With HISS, we obtain for a LiSnBr<sub>3</sub>(010) slab [No. 11] (8.6 Å film) a theoretical band gap E<sub>g</sub> of 4.17 eV.
With PET-OMat-S (machine-learned potential), we obtain for Ca substituting for In in hexagonal InGaO3 [P63/mmc] (1 in 6) a substitution energy E<sub>sub</sub> of -1.50 eV.